{"formula": "Pt2AgZn", "sg": "P4/mmm", "case": "Au substituting for Ag, 1 in 8", "xc": "optB86b-vdW", "remark": "doubtful: it includes the strain energy of another functional's geometry", "substitution energy E_sub [eV]": 0.01}
{"formula": "rock-salt AgI", "case": "Zn atom occupying an Ag lattice site, 1/16 substitution", "xc": "DFT (LDA)", "substitution energy E_sub [eV]": 0.02}
{"formula": "rhombohedral BaTiO3", "case": "Zr atom occupying a Ti lattice site, biaxial ε∥ = +1% on (0001), doping level 1/7", "xc": "DFT-PBEsol", "substitution energy E_sub [eV]": -0.82}
{"formula": "Hg", "sg": "P6/mmm", "case": "Mg on a lattice site (11-fold site), 1/27 substitution", "xc": "DFT-PBEsol", "remark": "doubtful", "substitution energy E_sub [eV]": -0.51}
{"formula": "Ti2AuCuSi4", "sg": "P-4m2", "case": "Hf atom occupying a Ti lattice site, 1/8 substitution", "xc": "DFT-PBEsol", "substitution energy E_sub [eV]": -0.01}
{"formula": "rock-salt PbTe", "sg": "Fm-3m", "case": "As substituting for Te, 1 in 16", "xc": "SevenNet-l3i5 (machine-learned potential)", "substitution energy E_sub [eV]": 0.90}
{"formula": "chalcopyrite ZnGeAs2", "case": "S atom occupying an As lattice site, 1/16 substitution", "xc": "DFT-PBEsol", "remark": "doubtful: it includes the strain energy of another functional's geometry", "substitution energy E_sub [eV]": -0.06}
{"formula": "K2Ag8Te3Se3", "sg": "Pmm2", "case": "Ba atom occupying a K lattice site (19-fold site), 1/4 substitution", "xc": "WC", "remark": "doubtful: it includes the strain energy of another functional's geometry", "substitution energy E_sub [eV]": -2.12}
{"formula": "Ge3Si", "sg": "P-6m2", "case": "Al atom occupying a Si lattice site, 1/8 substitution", "xc": "DFT-PBEsol", "substitution energy E_sub [eV]": 0.33}
{"formula": "HfSe2", "sg": "P-3m1", "case": "Zr atom occupying a Hf lattice site, biaxial ε∥ = -1.5% on (0001), doping level 1/9", "xc": "SevenNet-0 (machine-learned potential)", "remark": "doubtful: it includes the strain energy of another functional's geometry", "substitution energy E_sub [eV]": 0.12}
{"formula": "HfZr4O10", "sg": "I4/m", "case": "Y substituting for Hf, 1 in 4", "xc": "WC", "remark": "doubtful: it includes the strain energy of another functional's geometry", "substitution energy E_sub [eV]": 1.93}
{"formula": "Sc2GaN3", "sg": "Immm", "case": "C atom occupying a N lattice site (site 1 of 2), 1/15 substitution", "xc": "PW91", "remark": "doubtful: it includes the strain energy of another functional's geometry", "substitution energy E_sub [eV]": 3.81}
{"formula": "MgTa2O6", "sg": "P42/mnm", "case": "Mo atom occupying a Ta lattice site, 1/8 substitution", "xc": "DFT-PBE", "substitution energy E_sub [eV]": 3.85}
{"formula": "InGaAl2Sb4", "sg": "P222", "case": "Ti substituting for Al (6-fold site), 1 in 8", "xc": "DFT-PBE", "remark": "doubtful: it includes the strain energy of another functional's geometry", "substitution energy E_sub [eV]": 0.04}
{"formula": "HfSSe", "sg": "P3m1", "case": "Ta atom occupying a Hf lattice site, 1/9 substitution", "xc": "DFT-PBE", "remark": "doubtful: it includes the strain energy of another functional's geometry", "substitution energy E_sub [eV]": 2.06}
{"formula": "kesterite-type Cu2ZnSnS4", "case": "Nb atom occupying a Sn lattice site, 1/4 substitution", "xc": "DFT-PBEsol", "substitution energy E_sub [eV]": -0.46}
{"formula": "GeSiO4", "sg": "Cmmm", "case": "In atom occupying a Ge lattice site, 1/4 substitution", "xc": "DFT-r2SCAN", "substitution energy E_sub [eV]": 3.41}
{"formula": "face-centered cubic Al", "case": "Cd on a lattice site, 1/27 substitution", "xc": "DFT-r2SCAN", "remark": "doubtful", "substitution energy E_sub [eV]": 0.67}
{"formula": "In5AlP4As2", "sg": "P3m1", "case": "Sn atom occupying an As lattice site (next to 4 In), 1/8 substitution", "xc": "DFT-PBEsol", "remark": "doubtful", "substitution energy E_sub [eV]": 1.31}
{"formula": "VCo2Si6", "sg": "P-3m1", "case": "Sn substituting for Si (next to 1 Co, 3 Si and 3 V), 1 in 24", "xc": "MACE-MPA-0 (machine-learned potential)", "substitution energy E_sub [eV]": 0.38}
{"formula": "InGa3Se4", "sg": "P3m1", "case": "Te substituting for Se (site 4 of 4), 1 in 16", "xc": "rev-vdW-DF2", "substitution energy E_sub [eV]": 0.51}
{"formula": "Th3Tl5", "sg": "Cmcm", "case": "Sn atom occupying a Tl lattice site (site 2 of 3), 1/20 substitution", "xc": "DFT-r2SCAN", "substitution energy E_sub [eV]": -0.53}
{"formula": "TaMoS4", "sg": "P-6m2", "case": "Cr atom occupying a Mo lattice site, biaxial ε∥ = +1% on (0001), doping level 1/4", "xc": "DFT-PBE", "remark": "doubtful: it includes the strain energy of another functional's geometry", "substitution energy E_sub [eV]": 1.01}
{"formula": "In3GaP4", "sg": "Pmm2", "case": "Mg atom occupying an In lattice site (site 2 of 2), biaxial ε∥ = +1.5% on (001), doping level 1/12", "xc": "PET-OMat-S (machine-learned potential)", "substitution energy E_sub [eV]": -0.24}